First-principles data

tetragonal La$_2$NiS$_4$ (I4/mmm), (100) slab, 9.4 Å thick film | DFT (PBE) | work function Φ: 5.12 eV
graphite (carbon) (P6$_3$/mmc), 2D sheet, thickness of 3 layers | r2SCAN+rVV10 | nearest-neighbor distance averaged over all atoms: 1.418 Å | geometric thickness (center to center of the outermost atoms): 6.751 Å | average layer spacing d$_{avg}$: 3.375 Å